The band of the bend of SiH bonded to three Si (4 modes per cell) at the reacting site before the step Si-H* + HfBr4 → Si-HfBr3* + HBr on Si(100)-(2×1)-H phase with all dimers doubly occupied as H–Si–Si–H (in-plane cell area of 1.2 nm²) was studied in r2SCAN+rVV10 (remark: not checked against measurements; this method's intensities are noisy on Si and Ge, and weak ones by twofold or more), where its absolute IR intensity A per cell (E-field perpendicular to the surface) equals 1.1 km/mol.